DFT results

- N_O substitutional defect in the TiN(001)/m-HfO2(010)/TiN(001) heterostructure, distance to the outermost electrode plane 7.0 Å, interface 1, in HfO2 (monoclinic), coordination 3 Hf, sheet density 9.4×10¹³ cm⁻²: r²SCAN (remark: one site in one model; includes a wider rearrangement of the stack; not checked against measurements) formation energy at the electrode's Fermi level (against N2 molecules and O2 molecules) 2.19 eV
- interstitial oxygen in a stack of amorphous ZrO2 sandwiched between Pt(111) electrodes, 1.1 Å from the terminating plane of the electrode at interface 1, density per area 9.9×10¹³ cm⁻²: HSE (remark: one site in one model; run without spin; not checked against measurements) formation energy at the electrode's Fermi level (against O2 molecules) -1.39 eV
- N_O substitutional defect in the TiN(001)/m-ZrO2(010)/TiN(001) heterostructure with 5.5 O/nm² in excess, distance to the outermost electrode plane 10.0 Å, interface 1, in ZrO2 (monoclinic), coordination 3 Zr, sheet density 9.2×10¹³ cm⁻²: r²SCAN (remark: one site in one model; not checked against measurements) formation energy at the electrode's Fermi level (against N2 molecules and O2 molecules) 4.16 eV
- interstitial oxygen in a stack of amorphous HfO2 sandwiched between Ru(0001) electrodes, 1.5 Å from the terminating plane of the electrode at interface 2, density per area 10.5×10¹³ cm⁻²: GGA-PBEsol (remark: one site in one model; not checked against measurements) formation energy at the electrode's Fermi level (against O2 molecules) -3.20 eV
- interstitial H in a stack of amorphous SiO2 between Ru(0001) electrodes with 1.1 more O per nm², embedded 3.2 Å in the electrode at interface 2, 10.5×10¹³ cm⁻²: HSE (remark: one site in one model; run without spin; not checked against measurements) formation energy at the electrode's Fermi level (against H2 molecules) 0.23 eV
- N vacancy in a stack of orthorhombic Hf0.5Zr0.5O2 between TiN(111) electrodes, 6-fold Ti-coordinated site in the electrode, 3.5 Å from interface 1, 6.3×10¹³ cm⁻²: GGA-PBEsol (remark: one site in one model; not checked against measurements) formation energy at the electrode's Fermi level (against N2 molecules) 2.88 eV
- N vacancy in a TaN(001)–a-HfO2–TaN(001) sandwich containing 4.8 surplus O atoms per nm², site in the electrode's interface layer (interface 1), CN(Hf) = 1, CN(Ta) = 5, 8.0×10¹³ cm⁻²: GGA-PBEsol (remark: one site in one model; includes a wider rearrangement of the stack; not checked against measurements) formation energy at the electrode's Fermi level (against N2 molecules) 2.67 eV
- N on O's site in a stack of amorphous SiO2 between TiN(001) electrodes with 1.7 more O per nm², at interface 1, 1.9 Å away from the last atomic plane of the electrode, bonded to 2×Si and 1×Ti, 8.6×10¹³ cm⁻²: LAK (remark: one site in one model; not checked against measurements) formation energy at the electrode's Fermi level (against N2 molecules and O2 molecules) 2.89 eV
- an O vacancy in a stack of amorphous HfO2 between Ti3AlC(001) electrodes, 3.8 Å from the electrode's outer plane at interface 1, in the amorphous HfO2, at a site bonded to 4 Hf, 7.2×10¹³ per cm²: r²SCAN (remark: one site in one model; not checked against measurements) formation energy at the electrode's Fermi level (against O2 molecules) 6.50 eV, scavenging energy to move this site's O into the electrode (negative if favourable) (between the electrode's inner atoms) 2.14 eV, scavenging energy to move this site's O into the electrode (negative if favourable) (in a vacancy of C that the electrode already has) 0.64 eV, energy to move this site's O to the nearer interface (negative if favourable) 1.58 eV
- O substituting for N in a stack of amorphous Al2O3 sandwiched between TiN(001) electrodes, 6-fold Ti-coordinated site in the electrode, 4.2 Å from interface 1, 8.6×10¹³ cm⁻²: LAK (remark: one site in one model; not checked against measurements) formation energy at the electrode's Fermi level (against O2 molecules and N2 molecules) -1.71 eV
- interstitial O atom in a TaN(001)/amorphous SiO2/TaN(001) structure with 4.0 O/nm² added, 2.1 Å from the terminating plane of the electrode at interface 2, density per area 8.0×10¹³ cm⁻²: HSE (remark: one site in one model; not checked against measurements) formation energy at the electrode's Fermi level (against O2 molecules) -3.31 eV
- an O vacancy in a stack of monoclinic HfO2(010) between Mo(110) electrodes with 5.6 more O per nm², 9.9 Å from the electrode's outer plane at interface 2, in the monoclinic HfO2, at a site bonded to 3 Hf, 9.4×10¹³ per cm²: LAK (remark: one site in one model; not checked against measurements) formation energy at the electrode's Fermi level (against O2 molecules) 6.77 eV, scavenging energy to move this site's O into the electrode (negative if favourable) (between the electrode's inner atoms) 6.11 eV, energy to move this site's O to the nearer interface (negative if favourable) 2.97 eV
- Pt vacancy in a stack of monoclinic HfO2(010) between Pt(111) electrodes, site in the electrode's interface layer (interface 1), CN(O) = 1, CN(Pt) = 9, 9.4×10¹³ cm⁻²: GGA-PBEsol (remark: one site in one model; not checked against measurements) formation energy at the electrode's Fermi level (against fcc Pt) 1.37 eV
- N on O's site in a stack of monoclinic HfO2(010) between W(110) electrodes with 5.6 more O per nm², 9.0 Å from the electrode's outer plane at interface 1, in the monoclinic HfO2, at a site bonded to 3 Hf, 9.4×10¹³ per cm²: r²SCAN (remark: one site in one model; the defect moves or rebonds away from this site; includes a wider rearrangement of the stack; not checked against measurements) formation energy at the electrode's Fermi level (against N2 molecules and O2 molecules) 3.68 eV
- interstitial hydrogen in a stack of amorphous Al2O3 sandwiched between Pt(111) electrodes, 1.1 Å from the terminating plane of the electrode at interface 1, density per area 9.9×10¹³ cm⁻²: HSE (remark: one site in one model; run without spin; not checked against measurements) formation energy at the electrode's Fermi level (against H2 molecules) -0.49 eV
- Nb on Si's site in a stack of amorphous SiO2 between Mo(110) electrodes with 1.8 more O per nm², 2.6 Å from the electrode's outer plane at interface 1, at a site bonded to 4 O, 8.9×10¹³ per cm²: HSE (remark: one site in one model; includes a wider rearrangement of the stack; a hybrid's energy for a metal is a doubtful reference; not checked against measurements) formation energy at the electrode's Fermi level (against bcc Nb and Si) 0.24 eV